Computed values

crystal, symmetry, system, method, result, experiment
ZrAs2Se5, C2/m, -, r2SCAN+rVV10, formation energy -0.65 eV atom⁻¹, -
BaSnRuO5, R3m, -, r2SCAN, maximum local magnetic moment 1.48 Bohr magnetons; spontaneous magnetization 0.00 T; magnitude of the spin polarisation P at the Fermi energy 0.00 %; magnetic energy difference ΔE = E_other − EFM (lowest-energy other order) -5 meV per magnetic atom, -
CrSnSeO4, "P1, #1", -, r2SCAN+U+rVV10, maximum local magnetic moment 2.40 Bohr magnetons; spontaneous magnetization 0.00 T; magnetic energy difference ΔE = E_other − EFM (lowest-energy other order) -57 meV per magnetic atom, -
CaNiScO4, "P21/c, #14", -, HSE06, maximum local magnetic moment 1.66 Bohr magnetons; spontaneous magnetization 0.00 T; magnetic energy difference ΔE = E_other − EFM (lowest-energy other order) -2 meV per magnetic atom, -
Pt3Sb, "I4/mmm, #139", -, r2SCAN, average volume per atom 16.8 Å³ per atom, -
Sc2Zr4O8Se2S, "P-3m1, #164", -, "diffusion Monte Carlo on cohesion (with LDA's fixed nodes, against r2SCAN+rVV10)", DMC correction to E_coh -0.14 eV atom⁻¹, -
HgCd3Te4, "P-43m, #215", -, r2SCAN+rVV10, computed E_gap 0.71 eV, "Cd0.75Hg0.25Te (alloy, F-43m): optical gap 1.03 eV (film, electrodeposited, annealed at 300 C, optical absorption)"
In5Si2, "P21/m, #11", -, r2SCAN, formation energy 0.01 eV atom⁻¹, -
Fe2PdSb6, "Pnnm, #58", "u: 6.1, double counting: fixed, kelvin: 600", "PBEsol+DMFT at 600 K with U = 6.1 eV and a fixed double counting, paramagnetic", band gap of the paramagnetic state from DMFT 0.0 eV; effective mass enhancement from dynamical mean-field theory 2.20; γ per formula unit (DMFT) 34.3 mJ/(mol K²); largest screened local moment along one axis from paramagnetic DMFT 0.70 Bohr magnetons; largest DMFT instantaneous on-site magnetic moment (z component) 1.77 Bohr magnetons, -
copper(II) metaborate (CuB2O4), "P42/mnm, #136", -, r2SCAN+U, maximum local magnetic moment 0.68 Bohr magnetons; spontaneous magnetization 0.00 T; magnetic energy difference ΔE = E_other − EFM (lowest-energy other order) -1 meV per magnetic atom, -
V3Mn4Ga, "Im-3m, #229", "double counting: fixed, bands: pbesol, kelvin: 600", "PBEsol+DMFT at 600 K with a fixed double counting, paramagnetic", band gap of the paramagnetic state from DMFT 0.0 eV; effective mass enhancement from dynamical mean-field theory 1.62; γ per formula unit (DMFT) 39.8 mJ/(mol K²); largest screened local moment along one axis from paramagnetic DMFT 0.51 Bohr magnetons; largest DMFT instantaneous on-site magnetic moment (z component) 1.97 Bohr magnetons, -
cobaltous oxide (CoO), "P42/mmc, #131", -, r2SCAN+U, calculated density 5.26 g cm⁻³; E_compound − E_competing phases 89 meV atom⁻¹, "CoO (NaCl structure, Fm-3m): density 6.438 g/cm³"